Compound	Case	Theory	Remark	Quadrupole coupling C_Q of ⁷¹Ga [MHz]
reduced-density amorphous InGaZnO4 (ρ = 5.53 g cm⁻³)	Ga atom (bonded to 4 O; 3.64 Å from the defect) at an O vacancy holding two H (charge +2; as one H on metal and a hydroxyl; the missing O was bonded to 2 In and 2 Zn; nearest metals In at 1.9 Å, In at 2.1 Å, Zn at 2.4 Å, Zn at 3.1 Å and Ga at 3.6 Å)	HSE06 on r²SCAN geometries	such values missed their lab check; a learned potential made the glass	-25.3